Calculations on Sb on N's site in β-Si3N4 [P63/m] (charge -3, spin 1/2, on the N site with 3 Si at a mean 1.74 Å, about C1 symmetry, nucleus: N with 3 Si at 1.71 to 1.78 Å, 4.25 Å from the atom with the most spin) with r2SCAN on HSE06 geometries (remark: this charge is never the stable one) yield a quadrupole coupling eQVzz/h of ¹⁴N of -2.18 MHz and a net spin on the atom (in its Voronoi cell) of 0.043 electrons.